GGA-PBEsol run on PdNi₃Ge₂Si₂ (#6) finished: shortest center-to-vertex distance in the Pd coordination polyhedron = 2.432 Å, longest Pd bond length in the first coordination shell = 2.901 Å
GGA-PBEsol run on Pd₄GeSi (#12) finished: shortest center-to-vertex distance in the Pd coordination polyhedron = 2.426 Å, longest Pd bond length in the first coordination shell = 3.098 Å